Simulation summary

Crystal & Functional & Remark & Calculated band gap of the dielectric [eV] \\
\hline
a-Al0.9Ba0.1O1.45 deposited on GaN & dielectric-dependent PBE0 & a learned potential made the glass & 7.18 \\